With LAK on r²SCAN geometries, we obtain for an O atom (bonded to 4 Ga; 3.46 Å from the defect) at an O vacancy holding two H (charge +2; as one H on metal and a hydroxyl; the missing O was bonded to 3 Ga; nearest metals Ga at 1.6 Å, Ga at 2.0 Å, Ga at 2.3 Å, Zn at 3.1 Å and Ga at 3.2 Å) in Ga-Zn-O in the amorphous phase (Ga:Zn at. ratio 2:1) (remark: such values missed their lab check; a learned potential made the glass) an electric quadrupole coupling constant C_Q of the O-17 nucleus of 2.68 MHz. With DFT-r2SCAN, we obtain for an O atom (bonded to 2 In, 1 Ga and 1 Zn at 1.89 to 2.36 Å) in am-InGaZnO4 (defect-free, quenched sample 6) (remark: such values missed their lab check; a learned potential made the glass) an electric quadrupole coupling constant C_Q of the O-17 nucleus of 3.29 MHz and an asymmetry parameter of the nuclear quadrupole interaction of 0.85. With LAK on r²SCAN geometries, we obtain for an O atom (bonded to 2 Ga; to 1 In and 2 Ga without the defect; 2.70 Å from the defect) at an O vacancy (charge 0; the missing O was bonded to 1 In and 2 Ga; nearest metals In at 1.6 Å, Ga at 1.7 Å, Ga at 2.1 Å, Ga at 3.5 Å and Ga at 3.7 Å) in amorphous indium gallium zinc oxide with an atomic ratio of In:Ga:Zn = 1:2:1 (remark: such values missed their lab check; a learned potential made the glass; the sign means little, as η is near 1) an electric quadrupole coupling constant C_Q of the O-17 nucleus of -4.47 MHz. With LAK on r²SCAN geometries, we obtain for an O atom (bonded to 3 Ga; 2.53 Å from the defect) at an O vacancy holding one H (charge -1; as H on metal; the missing O was bonded to 3 Ga; nearest metals Ga at 1.8 Å, Ga at 1.9 Å, Ga at 2.4 Å, Ga at 3.3 Å and Ga at 3.6 Å) in am-Ga2O3 (remark: such values missed their lab check; a learned potential made the glass; metals trap two of the electrons, and in HSE06 such forms are almost never as stable as charge +1) an electric quadrupole coupling constant C_Q of the O-17 nucleus of 6.22 MHz. With HSE06 on r²SCAN geometries, we obtain for an O atom (bonded to 2 In and 1 Ga at 1.81 to 2.17 Å) in amorphous In-Ga-Zn oxide (In:Ga:Zn = 2:1:1) (defect-free, quenched sample 3) (remark: such values missed their lab check; a learned potential made the glass) an electric quadrupole coupling constant C_Q of the O-17 nucleus of 5.16 MHz. Calculations on an O atom (bonded to 2 In and 1 Ga at 1.78 to 2.12 Å) in amorphous indium gallium zinc oxide with an atomic ratio of In:Ga:Zn = 3:1:1 (defect-free, quenched sample 4) with HSE06 on r²SCAN geometries (remark: such values missed their lab check; a learned potential made the glass) yield an electric quadrupole coupling constant C_Q of the O-17 nucleus of 5.67 MHz. With HSE06 on r²SCAN geometries, we obtain for an O atom (bonded to 1 Ga and 2 Zn at 1.87 to 1.96 Å) in Ga-Zn-O in the amorphous phase (Ga:Zn at. ratio 1:5) (defect-free, quenched sample 1) (remark: such values missed their lab check; a learned potential made the glass) an electric quadrupole coupling constant C_Q of the O-17 nucleus of 3.41 MHz. Calculations on an O atom (bonded to 2 Ga and 1 Zn; 2.93 Å from the defect) at an O vacancy holding one H (charge +1; as H on metal; the missing O was bonded to 3 Ga; nearest metals Ga at 1.8 Å, Ga at 2.3 Å, Ga at 2.8 Å, Ga at 3.0 Å and Ga at 3.1 Å) in amorphous indium gallium zinc oxide with an atomic ratio of In:Ga:Zn = 1:4:1 with DFT-r2SCAN (remark: such values missed their lab check; a learned potential made the glass) yield an electric quadrupole coupling constant C_Q of the O-17 nucleus of 3.87 MHz and an asymmetry parameter of the nuclear quadrupole interaction of 0.85. Calculations on an O atom (bonded to 3 In; 3.06 Å from the defect) at an O vacancy (charge 0; the missing O was bonded to 1 In, 1 Ga and 2 Zn; nearest metals Ga at 1.6 Å, In at 1.7 Å, Zn at 2.4 Å, Zn at 2.5 Å and Zn at 3.5 Å) in amorphous indium gallium zinc oxide with an atomic ratio of In:Ga:Zn = 4:1:1 with DFT-r2SCAN (remark: such values missed their lab check; a learned potential made the glass) yield an electric quadrupole coupling constant C_Q of the O-17 nucleus of 5.50 MHz and an asymmetry parameter of the nuclear quadrupole interaction of 0.14. Calculations on an O atom (bonded to 2 In, 1 Ga and 1 Zn; 3.57 Å from the defect) at an O vacancy (charge +2; the missing O was bonded to 2 In and 2 Zn; nearest metals Zn at 1.8 Å, In at 2.3 Å, Zn at 2.9 Å, In at 2.9 Å and Zn at 3.2 Å) in amorphous indium gallium zinc oxide with an atomic ratio of In:Ga:Zn = 2:1:2 with LAK on r²SCAN geometries (remark: such values missed their lab check; a learned potential made the glass) yield an electric quadrupole coupling constant C_Q of the O-17 nucleus of -3.71 MHz. With HSE06 on r²SCAN geometries, we obtain for an O atom (bonded to 3 In and 1 Ga; to 2 In and 1 Ga without the defect; 2.97 Å from the defect) at interstitial H (charge +1; as a hydroxyl; nearest metals Zn at 2.4 Å, In at 2.5 Å, Zn at 2.6 Å, In at 2.7 Å and Ga at 3.0 Å) in amorphous In-Ga-Zn oxide (In:Ga:Zn = 4:2:3) (remark: such values missed their lab check; a learned potential made the glass) an electric quadrupole coupling constant C_Q of the O-17 nucleus of -2.09 MHz. With DFT-r2SCAN, we obtain for an O atom (bonded to 3 In and 1 Zn; 3.91 Å from the defect) at interstitial H (charge -1; as H on metal; nearest metals In at 1.8 Å, In at 2.6 Å, In at 2.7 Å, In at 3.0 Å and In at 3.1 Å) in In-Zn-O in the amorphous phase (In:Zn at. ratio 5:1) (remark: such values missed their lab check; a learned potential made the glass; usually not the lowest form at this charge) an electric quadrupole coupling constant C_Q of the O-17 nucleus of -2.66 MHz and an asymmetry parameter of the nuclear quadrupole interaction of 0.51.